In experiments on Mn0.50Zn0.50 (alloy, β1, CsCl type, Pm-3m), the ordered moment is 3.4 μB (for Mn, canted, total Mn moment, neutron diffraction). When MnZn (Pm-3m, No. 221) is calculated with GGA-PBE, the density of states within about 0.2 eV of the Fermi energy is 0.493 states/eV per atom, the average vF is 2.881 10⁵ m/s, the spin polarisation in the vicinity of the Fermi level is -52.74 % and the maximum site-projected spin moment is 2.773 Bohr magnetons.

When a (110)-oriented body-centered cubic tungsten surface (11.2 Å thin film) is calculated with PW91, the density of states within about 0.2 eV of the Fermi energy is 0.672 states/eV per atom.

We ran DFT-LDA on a two-dimensional structure of NbS2 (niobium disulphide) (R-3m, No. 166) (1 ML) and found that its density of states within about 0.2 eV of the Fermi energy is 0.589 states/eV per atom.

When BaCuRuAs2 (I-4m2, No. 119) is calculated with GGA-PBE, the density of states within about 0.2 eV of the Fermi energy is 0.738 states/eV per atom, the polycrystalline shear modulus in the Voigt-Reuss-Hill approximation is 23.35 GPa, the Young's modulus (Voigt–Reuss–Hill average) is 62.67 GPa, the elastic stiffness constant C11 is 118.6 GPa, the elastic stiffness constant C12 is 37.18 GPa and the elastic stiffness constant C13 is 51.81 GPa.

We ran r2SCAN meta-GGA on a (010)-oriented LaPt2GeSi surface (Pmm2, No. 25) (15.1 Å thin film) and found that its density of states within about 0.2 eV of the Fermi energy is 0.460 states/eV per atom.

We ran GGA-PBEsol on TiGaSb (Fdd2) and found that its density of states within about 0.2 eV of the Fermi energy is 0.386 states/eV per atom.

We ran PBEsol+D3(BJ) on InSbTe3 (R3m, No. 160) (remark: doubtful) and found that its density of states within about 0.2 eV of the Fermi energy is 0.175 states/eV per atom.

We ran GGA-PBE on α-Sn (Fd-3m) (remark: doubtful) and found that its density of states within about 0.2 eV of the Fermi energy is 0.046 states/eV per atom.

When 1T-tantalum(IV) sulfide is calculated with PBE+D3(BJ), the density of states within about 0.2 eV of the Fermi energy is 0.462 states/eV per atom and the average vF is 5.633 10⁵ m/s.

When InGaNAs (P3m1) is calculated with RPBE+D3, the density of states within about 0.2 eV of the Fermi energy is 0.294 states/eV per atom.

When a (11-20)-oriented PtCoO2 surface (R-3m, No. 166) (7.1 Å thin film) is calculated with rev-vdW-DF2, the density of states within about 0.2 eV of the Fermi energy is 0.565 states/eV per atom.

We ran GGA-PBE on a (11-20)-oriented CoCu surface (P-6m2, No. 187) (3.7 Å thin film) and found that its density of states within about 0.2 eV of the Fermi energy is 1.030 states/eV per atom, its spin polarisation in the vicinity of the Fermi level is -65.64 % and its maximum site-projected spin moment is 1.914 Bohr magnetons.

When a (110)-oriented PtNiGeSi surface (P4mm, No. 99) (9.4 Å thin film) is calculated with DFT-LDA, the density of states within about 0.2 eV of the Fermi energy is 0.251 states/eV per atom.

When a (110)-oriented BaGe5 surface (Imma, No. 74) (4.2 Å thin film) is calculated with GGA-PBEsol, the density of states within about 0.2 eV of the Fermi energy is 0.285 states/eV per atom.

We ran r2SCAN meta-GGA on Pd4Co2Si3 (Amm2, No. 38) and found that its density of states within about 0.2 eV of the Fermi energy is 0.405 states/eV per atom, its spin polarisation in the vicinity of the Fermi level is -41.49 % and its maximum site-projected spin moment is 1.025 Bohr magnetons.

When a (10-10) slab of ZrN (zirconium mononitride) (P63/mmc, No. 194) (11.1 Å thin film) is calculated with r2SCAN meta-GGA, the density of states within about 0.2 eV of the Fermi energy is 0.380 states/eV per atom.